We ran PBEsol on ScInN2 in Pmm2 and found that its mean atomic volume is 11.9 Å3/atom.
When Cd3Hg2SeTe4 in I-4m2 is calculated with r2SCAN, the mean atomic volume is 34.0 Å3/atom.